With ωB97X-D3(BJ), we obtain for gas-phase silyl group transfer between Co(CH2CHCH2)(CO)3 and Si2Cl6 producing Co(SiCl3)(CO)3 and SiCl3CH2CHCH2 a Co-Si distance (new bond, first product) of 2.15 angstrom, a Co–Si Mayer bond order in the first product (new bond) of 0.94 and a Hirshfeld charge of Co in the first product of -0.11 e.